{"compound": "layered LiTiO2", "system": "neutral missing Li atom, 28 atoms/cell", "method": "WC", "near-Fermi-level density of states (DOS, window half-width ≈ 0.4 eV) [states/eV per atom]": 0.410}